Computed values

Within HSE06, Co6Al5Ga3 [Pm] (Pm order with 42% unlike pairs) (remark: doubtful: it includes the strain energy of another functional's geometry) is found to have an E_f of -0.20 eV atom⁻¹.

Co1 Fe1 In1 Ti1 [No. 216] was studied in PBEsol, where its E_f equals -0.23 eV atom⁻¹.